First-principles data

## Zr substituting for Ni at the Σ3 (112)[1-10] symmetric tilt grain boundary in CsCl-type NiAl, most stable site, one solute atom per 0.80 nm²
DFT (r2SCAN) results
smallest Zr-Al spacing around the Zr solute: 2.58 Å
smallest Zr-Ni spacing around the Zr solute: 2.74 Å
atoms-in-molecules (AIM) charge of the Zr solute atom: 0.86 e
zirconium solute atomic volume from Voronoi analysis: 14.0 Å3